Simulation summary

tetragonal Ba4Nb4O24Pb2SnTi4 (P-42m)
functional: r2SCAN
remark: with spin-orbit coupling
E_hull (compound itself excluded from the hull): 98 meV atom⁻¹